First-principles data

Y3P2Te (space group P6_3/mmc) | r²SCAN+rVV10 | shortest Y–P bond length: 2.76 Å | shortest Y–Te bond length: 3.14 Å
Na2TlBiCl6 (space group R3) | r²SCAN+rVV10 | electron effective mass: 3.10 mₑ